Calculated properties

Crystal, Space group, Method, ΔE_mix vs. Pm-3m PdIn and Pm-3m PtIn [meV atom⁻¹]
PdPt2In3, P-3m1, RPA@r²SCAN, -12.72